Calculated properties

Crystal & Space group & System & Functional & Remark & Result \\
\hline
B20 NiSi & P213 & -2.4% uniaxial strain along [111] & PBEsol & - & electronic DOS in a window of about ±0.2 eV centered on the Fermi energy 0.328 states/eV per atom; E$_{strained}$ − E$_{unstrained}$ 4.182 meV per atom; uniaxial stress (+ tensile, − compressive) -4.635 GPa \\
orthorhombic NiIrCoAl & Pmmm & - & PBEsol+SOC & - & electronic DOS in a window of about ±0.2 eV centered on the Fermi energy 1.220 states/eV per atom; largest local spin magnetic moment μ$_{spin}$ 1.054 Bohr magnetons; maximum absolute local orbital moment 0.085 Bohr magnetons \\
Pt$_3$SSe$_4$Te & P3m1, No. 156 & +1% biaxial strain in the (0001) plane & HSEsol & - & electronic DOS in a window of about ±0.2 eV centered on the Fermi energy 0.170 states/eV per atom \\
monoclinic TaNb$_{3}$PN$_{3}$ & Cm, #8 & - & PBEsol & - & electronic DOS in a window of about ±0.2 eV centered on the Fermi energy 0.062 states/eV per atom \\
SrCaCuGa & Amm2 & on the lattice of SrCaPdGa & SCAN & - & electronic DOS in a window of about ±0.2 eV centered on the Fermi energy 0.784 states/eV per atom; Fermi velocity averaged over the Fermi surface 4.217 10⁵ m/s \\
HfTi3N4 & Pmm2 & - & r2SCAN & - & electronic DOS in a window of about ±0.2 eV centered on the Fermi energy 0.334 states/eV per atom \\
tetragonal ZnAgYLa & P4mm & - & TPSS & - & electronic DOS in a window of about ±0.2 eV centered on the Fermi energy 1.021 states/eV per atom; Fermi velocity averaged over the Fermi surface 2.591 10⁵ m/s \\
trigonal NbHf$_3$CN$_3$ & P3m1 & keeping the Hf$_3$ZrCN$_3$ lattice & PBEsol & - & electronic DOS in a window of about ±0.2 eV centered on the Fermi energy 0.225 states/eV per atom \\
tetragonal Al$_2$Co$_3$Mg & P4/mmm & - & r2SCAN & - & electronic DOS in a window of about ±0.2 eV centered on the Fermi energy 0.306 states/eV per atom; isotropically averaged Drude plasma energy 4.489 eV; intraband plasma frequency ω$_p$ (E ∥ ab) 4.695 eV; free-carrier plasma energy in the c direction 4.043 eV; direction-averaged ρλ 13.82 10⁻¹⁶ Ω m²; in-plane ρ$_0$ × λ (⊥ c) 12.56 10⁻¹⁶ Ω m² \\
PtBiTe & Pmn21 & - & PBEsol & - & electronic DOS in a window of about ±0.2 eV centered on the Fermi energy 0.519 states/eV per atom; Hill shear modulus 28.32 GPa; E$_{VRH}$ 77.41 GPa; Poisson's ratio ν$_H$ in the Hill approximation 0.367; v$_L$ (polycrystal) 3.436 km/s; polycrystalline transverse sound velocity 1.576 km/s \\
Zr3SSeTe4 & P3m1, trigonal & - & PBEsol & - & electronic DOS in a window of about ±0.2 eV centered on the Fermi energy 0.210 states/eV per atom \\
MnRuAs4 & P2/m & - & PBEsol+SOC & - & electronic DOS in a window of about ±0.2 eV centered on the Fermi energy 0.314 states/eV per atom; largest local spin magnetic moment μ$_{spin}$ 1.085 Bohr magnetons; maximum absolute local orbital moment 0.029 Bohr magnetons \\
trigonal Al$_3$InN$_2$As$_2$ & P3m1 & - & HSE06 & - & electronic DOS in a window of about ±0.2 eV centered on the Fermi energy 0.056 states/eV per atom \\
Ir5In & P-62m & - & HSE06 & - & electronic DOS in a window of about ±0.2 eV centered on the Fermi energy 0.564 states/eV per atom \\
tetragonal NbGe$_2$ & I4/mmm & - & PBEsol & - & electronic DOS in a window of about ±0.2 eV centered on the Fermi energy 0.309 states/eV per atom; Fermi velocity averaged over the Fermi surface 6.906 10⁵ m/s; Hill shear modulus 124.3 GPa; E$_{VRH}$ 294.3 GPa; stiffness matrix element C11 248.4 GPa; stiffness matrix element C12 125.5 GPa \\
CrB-type NbB & - & -0.8% equibiaxial strain in (001) & LDA & - & electronic DOS in a window of about ±0.2 eV centered on the Fermi energy 0.237 states/eV per atom; Fermi velocity averaged over the Fermi surface 5.943 10⁵ m/s \\
monoclinic Sn$_2$Cu & C2/m & - & PBEsol+SOC & - & electronic DOS in a window of about ±0.2 eV centered on the Fermi energy 0.368 states/eV per atom \\
ZrTaS4 & Cm & - & r2SCAN+D3(BJ) & - & electronic DOS in a window of about ±0.2 eV centered on the Fermi energy 0.833 states/eV per atom \\
orthorhombic Ge$_7$C & Amm2 & +1.6% equibiaxial strain in (001) & HSE12 & - & electronic DOS in a window of about ±0.2 eV centered on the Fermi energy 0.046 states/eV per atom; E$_{strained}$ − E$_{unstrained}$ 4.982 meV per atom; avg. in-plane stress (+ = tension) 2.434 GPa \\
monoclinic Mo$_2$NbTa & Pm & - & r2SCAN & - & electronic DOS in a window of about ±0.2 eV centered on the Fermi energy 0.661 states/eV per atom; Fermi velocity averaged over the Fermi surface 6.043 10⁵ m/s; isotropically averaged Drude plasma energy 7.454 eV; direction-averaged ρλ 7.055 10⁻¹⁶ Ω m² \\
cubic GaMg$_3$ & Pm-3m & - & PBEsol & - & electronic DOS in a window of about ±0.2 eV centered on the Fermi energy 0.382 states/eV per atom; Fermi velocity averaged over the Fermi surface 10.23 10⁵ m/s; Hill shear modulus 23.94 GPa; E$_{VRH}$ 60.95 GPa; stiffness matrix element C11 71.60 GPa; stiffness matrix element C12 31.37 GPa \\
trigonal Ti$_3$S$_4$Se$_2$ & P3m1 & - & LDA & - & electronic DOS in a window of about ±0.2 eV centered on the Fermi energy 0.242 states/eV per atom \\
TiNbAl & P63/mmc & +3.6% shear strain between [11-20] and [1-100] & r2SCAN+SOC & - & electronic DOS in a window of about ±0.2 eV centered on the Fermi energy 0.430 states/eV per atom; E$_{strained}$ − E$_{unstrained}$ 5.763 meV per atom; τ$_{shear}$ 3.075 GPa \\
tetragonal Al$_4$CuRh$_2$ & P4/mmm & - & HSE12 & doubtful & electronic DOS in a window of about ±0.2 eV centered on the Fermi energy 0.324 states/eV per atom \\